First-principles data

r2SCAN run on PtNi (R-3m) finished: lowest zone-centre optic mode frequency (negative when imaginary) = 130.2 cm^-1
HISS run on C2TaV3Zn2 (P3m1) finished: electronic density of states near the Fermi level (within about 0.2 eV) = 0.158 states/eV per atom